According to DFT-r2SCAN, Sn substituting for In in Sc10In3Te3 (P-62m) (1 in 6) has a substitution energy of -0.6 eV.
According to DFT-r2SCAN, As substituting for O (As_O) (4-fold site) in güggenite (MgCu₂O₃) (sublattice concentration 1/24) has a lattice constant a of 4.173 Å, a lattice constant b of 9.353 Å, a lattice constant c of 3.172 Å, a mean distance from the doped site to its 4 nearest neighbours of 2.322 Å and a change in volume per atom of 3.611 %.
At the DFT-HSE06 level, BaAu₂SiSe₄ (001) (I222, orthorhombic) (12.4 Å thick film) shows an electron affinity of 3.5 eV.
According to TPSS, ScRh₆As₄ (P6̄m2, hexagonal) has a density of states within about 0.4 eV of the Fermi level of 0.541 states/eV per atom.
At the DFT (LDA) level, uranium trialuminide (111) (Pm3̄m, cubic) (4.9 Å thick film) (remark: not the ground state) shows a density of states within about 0.2 eV of the Fermi level of 1.881 states/eV per atom, a spin polarisation near the Fermi level of 45.68 % and a largest spin moment on one atom of 2.003 μB.
At the DFT (LDA) level, NiTeS (P3m1, trigonal) (remark: doubtful: it includes the strain energy of another functional's geometry) shows a formation energy of -0.3 eV per atom.
At the DFT-r2SCAN level, Hf substituting for Sc (Hf_Sc) (site 2 of 3) in Sc₅Ir₃ (P1̄, triclinic) (sublattice concentration 1/20) shows a density of states within about 0.4 eV of the Fermi level of 0.694 states/eV per atom.
At the PBEsol+SOC level, the (100) surface of PuMn2Si2 (I4/mmm) (5.7 Å film) shows a largest spin moment on one atom of 4.763 μB and a largest orbital moment on one atom, in size of 2.818 μB.
At the DFT (LDA) level, Sr₂IrNiGa₄ (Pm, monoclinic) shows a density of states within about 0.4 eV of the Fermi level of 0.491 states/eV per atom.
According to HSE06+D3(BJ), a neutral Te-on-Se antisite (site 3 of 7) in Pt5Se7Te3 (Cm) (45-atom cell) has a density of states within about 0.4 eV of the Fermi level of 0.234 states/eV per atom.
At the WC level, Cu substituting for Pd (Cu_Pd) in MgPdNiIn (F4̄3m, cubic) (25% Cu doping) shows a density of states within about 0.4 eV of the Fermi level of 0.480 states/eV per atom.
At the DFT (LDA) level, NbMo₈ (110) (I4/mmm, tetragonal) (6.7 Å thick film) shows a work function of 4.6 eV.